Compound; Symmetry; Case; Functional; Remark; Result
vanadium dioxide(R); -; (110) in-plane biaxial strain of -0.75%; rev-vdW-DF2; -; "mean density of states in a window of roughly ±0.2 eV centred on E_F 0.515 states/eV per atom; electron spin polarization in an energy window around E_F 84.08 %; largest local magnetic moment (spin contribution) 1.031 μB"
alpha-VIr; Cmmm; -1% uniaxial strain along [100]; PBEsol+SOC; doubtful: the average over energy may be far from the value at the Fermi level itself, and can even change the other way; mean density of states in a window of roughly ±0.2 eV centred on E_F 0.677 states/eV per atom
Ta₂Nb₂AsBi₃; No. 25; -; GGA-PBEsol; -; "mean density of states in a window of roughly ±0.2 eV centred on E_F 0.275 states/eV per atom; Voigt–Reuss–Hill shear modulus 56.79 GPa; Hill-averaged Young's modulus 149.3 GPa; Poisson's ratio ν_H in the Hill approximation 0.315; aggregate compressional wave velocity V_P 4.134 km/s; v_t (polycrystal) 2.150 km/s"
Sr₂NbO₄; No. 139; at a pressure of 20 GPa; GGA-PBEsol; -; mean density of states in a window of roughly ±0.2 eV centred on E_F 0.329 states/eV per atom
TaTiSb; No. 129; -; r2SCAN+D3(BJ)-ATM; -; mean density of states in a window of roughly ±0.2 eV centred on E_F 0.647 states/eV per atom
ZrTa2Mo6; P-31m; -; LAK; -; mean density of states in a window of roughly ±0.2 eV centred on E_F 0.687 states/eV per atom
TaNi; No. 11; -; HSE; -; "mean density of states in a window of roughly ±0.2 eV centred on E_F 0.659 states/eV per atom; average Fermi velocity 4.164 10⁵ m/s"
CaNi₂Ga; No. 166; -; DFT-LDA; -; "mean density of states in a window of roughly ±0.2 eV centred on E_F 0.627 states/eV per atom; average Fermi velocity 4.479 10⁵ m/s"